Computed values

NbTi3O8 [Pmm2], neutral Ti vacancy defect (site 3 of 3), 24 atoms per supercell, pure elements as reference by PET-MAD-S 1.6 (machine-learned potential) => ΔE_f 10.20 eV